DFT results

hexagonal YGa₂ (#191), sodium dissolved at low concentration | DFT (r2SCAN) | E_sol(Na_Y) 0.07 eV | enthalpy of solution of Na substituting for Y at the solubility limit 0.65 eV | volume change per Na atom substituting for Y 4.0 Å³ | Eb(Na_Y–vacancy) 0.13 eV